[DFT (r2SCAN)] (100)-oriented Cu₂HfTe₃ surface (C2/m), top layer Cu, then Te: tensile surface stress averaged over directions = -0.3 N/m
[DFT (r2SCAN)] (001)-oriented YMnRuSi₂ surface (I-4m2), top layer half a plane of Y, then Si: tensile surface stress averaged over directions = 0.2 N/m
[DFT (r2SCAN)] paolovite (Pd₂Sn), (001)-oriented surface, top layer Pd, then Sn: tensile surface stress averaged over directions = 3.0 N/m
[DFT (r2SCAN)] (101)-oriented ThCr2Si2-type BaNi₂As₂ surface, top layer half a plane of Ba, then Ni: tensile surface stress averaged over directions = 0.9 N/m
[DFT (r2SCAN)] Ta3Ni2Si (Fd-3m), (100) surface, ending in half a plane of Si over 2 Ni: tensile surface stress averaged over directions = 3.5 N/m
[DFT (r2SCAN)] Ba2In (Pnma), (001) surface, ending in Ba over In: tensile surface stress averaged over directions = 0.3 N/m
[DFT (r2SCAN)] (0001)-oriented hcp magnesium surface, top layer Mg, then Mg: tensile surface stress averaged over directions = 0.8 N/m
[DFT (r2SCAN)] (101)-oriented YCo₂Ge₂ surface (I4/mmm), top layer half a plane of Y, then Co: tensile surface stress averaged over directions = 0.0 N/m
[DFT (r2SCAN)] pyromorphite (lead chlorophosphate), (10-12)-oriented surface, top layer O (out of Pb₂O), then half a plane of Pb₂O₂, O, half a plane of Pb₂P₂O₂, half a plane of Pb₂O₂, 2 Pb (out of Pb₂O) and O: tensile surface stress averaged over directions = 0.2 N/m
[DFT (r2SCAN)] (100)-oriented Fe₃Co surface (I4/mmm), top layer Fe₃Co, then Fe₃Co: tensile surface stress averaged over directions = 2.0 N/m
[DFT (r2SCAN)] (110)-oriented L12 Ni₃Pd surface, top layer half a plane of Ni, then NiPd: tensile surface stress averaged over directions = 2.0 N/m
[DFT (r2SCAN)] Al2S3 (I41/amd), (110) surface, ending in half a plane of Al over Al3S6: tensile surface stress averaged over directions = 1.4 N/m
[DFT (r2SCAN)] (010)-oriented HfZr₂N surface (Cmc2₁), top layer Zr, then Hf: tensile surface stress averaged over directions = 1.8 N/m
[DFT (r2SCAN)] (10-1)-oriented Mo₂SbS₂ surface (P2₁/m), top layer Sb, then S: tensile surface stress averaged over directions = 1.4 N/m
[DFT (r2SCAN)] ditungsten boride (W₂B) (I4/mcm), (001)-oriented surface, top layer half a plane of B, then 2 W: tensile surface stress averaged over directions = 2.7 N/m
[DFT (r2SCAN)] (0001)-oriented Y₃P₂Se surface (P-3m1), top layer half a plane of Se, then Y: tensile surface stress averaged over directions = -0.2 N/m